Simulation summary

[r²SCAN+rVV10] RuCp2 adsorbed on bare W(110), coverage 0.88 per nm², intact (remark: partly dissociated, with a bond stretched by over 18%): work function change on adsorption = -1.28 eV